First-principles data

At the DFT-HSE06 level, monoclinic CaSr2I6 [C2/m, No. 12] shows a calculated band gap energy Eg of the free-standing monolayer of 5.15 eV. At the DFT-HSE06 level, monoclinic C2H3CuN4 [P21/c, No. 14] shows a calculated band gap energy Eg of the free-standing monolayer of 3.92 eV. At the DFT-HSE06 level, trigonal Bi2Ge2Se5 [P-3m1, No. 164] shows a calculated band gap energy Eg of the free-standing monolayer of 1.07 eV. At the DFT-HSE06 level, triclinic silver(II) hexafluoroantimonate (AgSb2F12) [P-1, No. 2] shows a calculated band gap energy Eg of the free-standing monolayer of 3.08 eV. At the r2SCAN+U+rVV10 level, monoclinic AlMnCl6 [C2, No. 5] shows a calculated band gap energy Eg of the free-standing monolayer of 0.59 eV and a calculated minimum spin-conserving direct band gap of the monolayer of 0.62 eV. At the DFT-HSE06 level, trigonal GaInTeSe [P3m1, No. 156] shows a calculated band gap energy Eg of the free-standing monolayer of 1.13 eV. According to DFT-HSE06, Pb(AsF6)2 [P-4m2] has a calculated band gap energy Eg of the free-standing monolayer of 7.53 eV. According to DFT-HSE06, monoclinic SrCI [C2/m, No. 12] has a calculated band gap energy Eg of the free-standing monolayer of 3.84 eV. According to DFT-HSE06, rhombohedral sodium hexahydroxostannate (Na2Sn(OH)6) [R-3, No. 148] has a calculated band gap energy Eg of the free-standing monolayer of 5.66 eV. At the DFT-HSE06 level, trigonal SnHfBr6 [P-31c, No. 163] shows a calculated band gap energy Eg of the free-standing monolayer of 3.61 eV. At the DFT-HSE06 level, rhombohedral CuLaPI [R-3m, No. 166] shows a calculated band gap energy Eg of the free-standing monolayer of 1.51 eV. According to DFT-HSE06, rhombohedral Ba2SeBr2 [R-3m, No. 166] has a calculated band gap energy Eg of the free-standing monolayer of 4.16 eV.